Calculated properties

HSE06 hybrid DFT run on AgAlSnSe4 [Imma] finished: theoretical least direct gap = 0.75 eV, theoretical band gap with spin-orbit coupling = 0.61 eV, theoretical least direct gap with spin-orbit coupling = 0.63 eV [measured: AgAlSnSe4 (tetragonal): band gap 1.85 eV]
HSE06 hybrid DFT run on SrLaAsS [R3m] finished: theoretical least direct gap = 1.59 eV, theoretical band gap with spin-orbit coupling = 1.19 eV
HSE06 hybrid DFT run on Na3Y2MoO6 [C2/m, #12] finished: theoretical least direct gap = 3.26 eV
HSE06 hybrid DFT run on CuSe4S2Br2 [P-1, #2] finished: theoretical least direct gap = 1.40 eV